DFT results

According to r2SCAN+rVV10, W single atom + V_Se(top) in free-standing 1T-HfSe<sub>2</sub> monolayer (as-landed position, atom supplied from below) (remark: the spin state depends on the k-mesh) has a Hirshfeld atomic spin moment, W of 0.21 μB and a total spin moment M<sub>tot</sub> of 2 μB.